MgFePt6 (P4/mmm); r2SCAN; D(EF): 0.75 per eV per atom
TaPd8Al2 (Immm); r2SCAN; volume-normalised absorption cross-section of a small spherical particle in water over 400–700 nm: 10 μm²/μm³; volume-normalised absorption cross-section of a small spherical particle in water over 700–1350 nm: 4.5 μm²/μm³
Mn3Au5 (P4/mmm); r2SCAN + spin-orbit coupling; magneto-crystalline anisotropy energy density K_MCA: -5.55 MJ/m³; E_MCA: -1.5 meV per magnetic atom
PtCu2Au (Cmmm); r2SCAN; K0: 188 GPa
C10H7Br3N2O (P-1); r2SCAN+rVV10 shifted to the HSE06 gap; direct absorption onset at α = 1 μm⁻¹: 3.04 eV; theoretical blueshift of the absorption onset from the bandgap: 0.03 eV; direct absorption onset at α = 10 μm⁻¹: 3.08 eV; direct absorption coefficient at 589 nm: 0.00 per μm; ideal solar cell efficiency for a 0.5 μm thick absorber with direct absorption only: 4.1 %
HfCuAl (P-62m); r2SCAN; Drude plasma energy ħΩ_p: 2.16 eV; rms Fermi velocity ⟨v_F²⟩^(1/2): 3.18 ×10⁵ m/s; ρ·λ: 35.1 ×10⁻¹⁶ Ω m²; lowest plasma frequency ωp: 2.12 eV; maximum Drude plasma frequency: 2.24 eV; ρ0λ along the best axis: 34.3 ×10⁻¹⁶ Ω m²
Mg30CoAlO32 (P4/mmm); r2SCAN+U; shear modulus μ: 131 GPa; Young's modulus (Y): 313 GPa; Poisson's ratio ν: 0.19; crystal density: 3.71 g/cm3; B: 168 GPa; A^U: 0.14
YSc3Zn2 (Pmc21); r2SCAN; Im ε_inter at ħω = 3 eV: 10; Im ε_inter at ħω = 5 eV: 4.4